Simulation summary

Crystal, Space group, Method, Density of states within about 0.2 eV of the Fermi level [states/eV per atom]
Hg2BaAs2, "I4/mmm, no. 139", DFT-PBE, 0.366